Calculated properties

When LiS7SiSm3 (P6_3, #173) is calculated with hybrid DFT (HSE06), the enthalpy of formation is -1.88 eV/atom.
When Cs2LuGaO4 (P1) is calculated with r2SCANh, the enthalpy of formation is -2.42 eV/atom.
We ran DFT (r2SCAN) on HfMo6S8 (R-3, #148) and found that its enthalpy of formation is -0.90 eV/atom.
When OSiZr (P4/nmm, #129) is calculated with DFT (r2SCAN), the enthalpy of formation is -1.94 eV/atom.
When CuPt-ordered AlAs2Ga is calculated with DFT (r2SCAN), the enthalpy of formation is -0.54 eV/atom.
We ran DFT (r2SCAN) on MnFeNi4 (C2/m) and found that its enthalpy of formation is -0.09 eV/atom.
We ran DFT (r2SCAN) on V2O5 (Fdd2) and found that its enthalpy of formation is -2.43 eV/atom. Measurements on V2O5 (Pmmn) find a formation enthalpy of -1600 kJ/mol, or -2.3 eV/atom (298 K).
When GaIn3K4P4 (Pm, #6) is calculated with DFT (r2SCAN), the enthalpy of formation is -0.52 eV/atom.
When HfLuMgO6Sc (P2_1, #4) is calculated with DFT (r2SCAN), the enthalpy of formation is -3.59 eV/atom.
We ran DFT (r2SCAN) on Ca2Cu9Au (Immm) and found that its enthalpy of formation is -0.18 eV/atom.
We ran DFT (r2SCAN) on LiAgCdSnSe4 (I-4) and found that its enthalpy of formation is -0.68 eV/atom.
When Ge5O20Si2Sn3 (Cmm2, #35) is calculated with DFT (r2SCAN), the enthalpy of formation is -1.98 eV/atom.